Task: estimate the HSE06 on r2SCAN geometries result for a Ga atom (neighbours O at 1.82, 1.82, 1.85 and 1.90 Å; nearest metal Zn at 3.25 Å; 3.27 Å from the defect) at interstitial H (charge +1; as a hydroxyl; nearest metals Ga at 2.5 Å, Ga at 2.7 Å, In at 2.8 Å, Ga at 3.3 Å and Ga at 3.9 Å) in low-density amorphous InGaZnO4 (4.75 g/cm³) (remark: such values missed their lab check; a learned potential made the glass; includes a lasting rearrangement of the glass).
Answer: NQCC C_Q for Ga-71 13.8 MHz and electric field gradient asymmetry parameter 0.64